When Ag5PTe2S4 in Amm2 is calculated with DFT-r2SCAN, the mean net atomic charge of Ag from Bader analysis is 0.37 e, the mean net atomic charge of P from Bader analysis is 1.41 e, the mean net atomic charge of Te from Bader analysis is -0.21 e and the mean net atomic charge of S from Bader analysis is -0.71 e.
When Ca2PdInO6 in P21/c is calculated with DFT-r2SCAN, the saturation magnetization is 0.095 T and the spin polarisation P(EF) is -83 %.
When La7YAl8O24 in No. 221 is calculated with DFT-r2SCAN, the E_hull is 20 meV atom⁻¹, the E_coh per atom is 6.81 eV per atom and the volumetric mass density is 6.41 g/cm³.
We ran DFT-r2SCAN on YAc(BO3)2 in C2/c and found that its zz component of the Y electric-field-gradient tensor in its principal axis system is 6.81 ×10²¹ V/m², its η of the EFG at Y is 0.96, its zz component of the Ac electric-field-gradient tensor in its principal axis system is 10.0 ×10²¹ V/m², its η of the EFG at Ac is 0.51, its zz component of the B electric-field-gradient tensor in its principal axis system is 2.69 ×10²¹ V/m² and its η of the EFG at B is 0.09.